Computed values

Task: estimate the PBEsol result for fcc Cu Σ9 (221)[11̄0] symmetrical tilt grain boundary with N impurity (areal solute density 1/0.77 nm⁻²) (remark: the same calculation in r2SCAN missed its lab check).
Answer: energy change on moving the solute from an interstitial site in bulk Cu to the most stable segregation site -0.61 eV